First-principles data

Q: What does BLYP give for Li₄TaNbV₂S₈ [Imm2] (remark: doubtful: it includes the strain energy of another functional's geometry)?
A: The Li₂NbVS₄–Li₂TaVS₄ mixing energy (P-6m2 endmembers as reference) is -0.946 meV per atom.